- TiS (space group P63/mmc), +3% uniaxial strain along [11-20]: vdW-DF-C09 (remark: doubtful: the average over energy may be far from the value at the Fermi level itself, and can even change the other way) near-Fermi-level density of states (DOS, window half-width ≈ 0.2 eV) 0.564 states/eV per atom
- tetragonal Ge3PtSe3Te (space group P4/mmm, tetragonal), under uniaxial strain of -1% in the [110] direction: PBEsol (remark: doubtful) near-Fermi-level density of states (DOS, window half-width ≈ 0.2 eV) 0.250 states/eV per atom
- trigonal CaMn2P2 (calcium manganese phosphide) (space group P-3m1, trigonal): WC near-Fermi-level density of states (DOS, window half-width ≈ 0.2 eV) 0.665 states/eV per atom, spin polarization near the Fermi level 13.79 %, maximum local spin moment 1.662 μ_B
- rhombohedral CGePb2 (space group R3m, rhombohedral), keeping the Sn2CGe lattice: PBE near-Fermi-level density of states (DOS, window half-width ≈ 0.2 eV) 0.215 states/eV per atom, mean Fermi velocity ⟨vF⟩ 5.575 10⁵ m/s
- tetragonal intermetallic Ti2CoCu (space group P4/mmm, tetragonal), under uniaxial strain of +2% in the [100] direction: r2SCAN near-Fermi-level density of states (DOS, window half-width ≈ 0.2 eV) 1.067 states/eV per atom, mean Fermi velocity ⟨vF⟩ 2.529 10⁵ m/s, energy difference ΔE with respect to the unstrained lattice 2.499 meV atom⁻¹, longitudinal stress in uniaxial tension (+) or compression (−) 2.842 GPa
- PtPdAuCd (space group P2/m), +3% biaxial strain in the (001) plane: WC near-Fermi-level density of states (DOS, window half-width ≈ 0.2 eV) 0.525 states/eV per atom, mean Fermi velocity ⟨vF⟩ 5.616 10⁵ m/s
- cubic PdNiSi (palladium nickel silicide) (space group F-43m, cubic): WC near-Fermi-level density of states (DOS, window half-width ≈ 0.2 eV) 0.577 states/eV per atom, mean Fermi velocity ⟨vF⟩ 6.972 10⁵ m/s
- cubic intermetallic MnPd3 (space group Pm-3m, cubic), keeping the MnNi3 lattice: WC near-Fermi-level density of states (DOS, window half-width ≈ 0.2 eV) 0.922 states/eV per atom, spin polarization near the Fermi level 49.59 %, maximum local spin moment 3.019 μ_B; vs measured: unstrained MnPd3 (tetragonal, I4/mmm): ordered moment = 4.1 μB (for Mn, 77 K)
- monoclinic intermetallic CoNi2Pt (space group P2/m, monoclinic), keeping the CoNi2Cu lattice: r2SCAN near-Fermi-level density of states (DOS, window half-width ≈ 0.2 eV) 0.901 states/eV per atom, mean Fermi velocity ⟨vF⟩ 3.451 10⁵ m/s, spin polarization near the Fermi level -67.51 %, maximum local spin moment 1.834 μ_B
- R8 germanium (space group R-3, rhombohedral): PBE near-Fermi-level density of states (DOS, window half-width ≈ 0.2 eV) 0.141 states/eV per atom, G_VRH 39.39 GPa, VRH-averaged elastic modulus E 95.56 GPa, total energy per atom referenced to the hexagonal diamond (lonsdaleite) phase 124.2 meV atom⁻¹, Poisson's ratio (Hill) 0.213, empirically predicted hardness HV 5.948 GPa; vs measured: Ge (Fd-3m): shear modulus = 53 GPa, Young's modulus = 132 GPa, Poisson's ratio = 0.278 (close to -s12/s11, cube-axis value); Ge (diamond, Fd-3m): Vickers hardness = 780 kgf/mm²
- Sn2PbSi (space group P-4m2): PBEsol near-Fermi-level density of states (DOS, window half-width ≈ 0.2 eV) 0.130 states/eV per atom, G_VRH 20.59 GPa, VRH-averaged elastic modulus E 53.53 GPa, stiffness matrix element C11 74.44 GPa, stiffness matrix element C12 24.24 GPa, stiffness matrix element C13 34.52 GPa
- rhombohedral Co3PtSi4 (cobalt platinum silicide) (space group R3, rhombohedral), sheared by +3.38% between the [11-20] and [0001] axes: PBE near-Fermi-level density of states (DOS, window half-width ≈ 0.2 eV) 0.431 states/eV per atom, energy difference ΔE with respect to the unstrained lattice 3.312 meV atom⁻¹, shear stress τ 2.624 GPa
- hexagonal Ta2NbN3 (tantalum niobium nitride) (space group P-6, hexagonal): PW91 (remark: doubtful) near-Fermi-level density of states (DOS, window half-width ≈ 0.2 eV) 0.114 states/eV per atom
- monoclinic MoRuSe2Te2 (space group P2/m, monoclinic): rVV10 near-Fermi-level density of states (DOS, window half-width ≈ 0.2 eV) 0.459 states/eV per atom
- hexagonal BCRe (space group P63mc, hexagonal): LAK near-Fermi-level density of states (DOS, window half-width ≈ 0.2 eV) 0.229 states/eV per atom
- In2AlAsSb2 (space group P3m1), +1.6% biaxial strain in the (0001) plane, other dimensions held: PBEsol (remark: doubtful) near-Fermi-level density of states (DOS, window half-width ≈ 0.2 eV) 0.048 states/eV per atom
- hexagonal silicon(IV) sulfide (space group P63/mmc, hexagonal): r2SCAN near-Fermi-level density of states (DOS, window half-width ≈ 0.2 eV) 0.085 states/eV per atom
- rhombohedral intermetallic CuAl3 (space group R-3m, rhombohedral), +1% (11-20) biaxial strain: PBE near-Fermi-level density of states (DOS, window half-width ≈ 0.2 eV) 0.356 states/eV per atom, energy difference ΔE with respect to the unstrained lattice 0.999 meV atom⁻¹
- trigonal HgSbSe2 (space group P3m1, trigonal): PBE near-Fermi-level density of states (DOS, window half-width ≈ 0.2 eV) 0.631 states/eV per atom, mean Fermi velocity ⟨vF⟩ 2.560 10⁵ m/s
- tetragonal CrFeAl2Ge2 (chromium iron aluminum germanide) (space group P-4m2, tetragonal): TPSS near-Fermi-level density of states (DOS, window half-width ≈ 0.2 eV) 0.383 states/eV per atom, spin polarization near the Fermi level -28.50 %, maximum local spin moment 1.812 μ_B
- SnGe6Si (space group Cm), +1.5% biaxial strain in the (001) plane: PBEsol near-Fermi-level density of states (DOS, window half-width ≈ 0.2 eV) 0.050 states/eV per atom, energy difference ΔE with respect to the unstrained lattice 4.162 meV atom⁻¹, average in-plane normal stress (+ tensile, − compressive) 1.848 GPa
- trigonal HfSTe (space group P3m1, trigonal), under uniaxial strain of +2% in the [11-20] direction: r2SCAN near-Fermi-level density of states (DOS, window half-width ≈ 0.2 eV) 0.117 states/eV per atom
- orthorhombic In2PbP2 (indium lead phosphide) (space group Cmcm, orthorhombic), under uniaxial strain of -1.6% in the [100] direction: PBE (remark: doubtful: the k-mesh, or the interpolation on it, may be too coarse) near-Fermi-level density of states (DOS, window half-width ≈ 0.2 eV) 0.279 states/eV per atom
- Li2PdCd (space group Fm-3m), on the lattice of Li2PdAg: PBEsol+SOC near-Fermi-level density of states (DOS, window half-width ≈ 0.2 eV) 0.300 states/eV per atom